Computed values

[revPBE] rock-salt zinc sulfide: elastic tensor component C11 = 147.4 GPa
[DFT (LDA)] ZnSnO₂ (P4mm, #99) (remark: doubtful: the cell is unstable against strain in DFT): elastic tensor component C11 = 104.0 GPa, elastic tensor component C12 = 95.23 GPa, elastic tensor component C13 = 9.29 GPa, elastic tensor component C33 = 20.39 GPa, elastic tensor component C44 = -7.71 GPa
[WC] Ta (Fm-3m) (remark: doubtful: the cell is unstable against strain in DFT): elastic tensor component C11 = 102.0 GPa, elastic tensor component C12 = 248.8 GPa, elastic tensor component C44 = 48.28 GPa
[CHGNet 0.3.0 (machine-learned potential)] fcc lanthanum: elastic tensor component C11 = 17.50 GPa, elastic tensor component C12 = 21.08 GPa, elastic tensor component C44 = 9.96 GPa; vs experiment: C11 34.5 GPa (fcc, single crystal, 298 K, metastable fcc phase), C12 20.4 GPa (fcc, single crystal, 298 K, metastable fcc phase), C44 18 GPa (fcc, single crystal, 298 K, metastable fcc phase)
[MACE-MPA-0 (machine-learned potential)] LiBiO₂ (R3̄m, #166) (remark: doubtful: the cell is unstable against strain in DFT): elastic tensor component C11 = 142.7 GPa, elastic tensor component C12 = 79.05 GPa, elastic tensor component C13 = 27.62 GPa, elastic tensor component C33 = 91.73 GPa, elastic tensor component C44 = 16.26 GPa
[PET-OMat-S (machine-learned potential)] WRu2Al (Fm-3m): elastic tensor component C11 = 240.0 GPa, elastic tensor component C12 = 248.4 GPa, elastic tensor component C44 = 104.6 GPa
[PBEsol+U] CuInSe2 (P63/mmc): elastic tensor component C11 = 60.25 GPa, elastic tensor component C12 = 32.51 GPa, elastic tensor component C13 = 42.84 GPa, elastic tensor component C33 = 182.8 GPa, elastic tensor component C44 = -1.92 GPa
[MACE-MPA-0 (machine-learned potential)] FeNiPBr (P3m1, #156): elastic tensor component C11 = 109.9 GPa, elastic tensor component C12 = 54.64 GPa, elastic tensor component C13 = 13.25 GPa, elastic tensor component C33 = 67.97 GPa, elastic tensor component C44 = -28.26 GPa